Task: estimate the an optimally tuned hybrid (PBE-based) result for Sr2BN2F (Pnma).
Answer: tuned fraction of short-range exact exchange 28.6 % and spread Ω of the Wannier function used in the optimal tuning 3.68 Å²

Task: estimate the r²SCAN result for Mg16S15Cl (110) (I-43m, #217).
Answer: E_surf 0.6 J m⁻²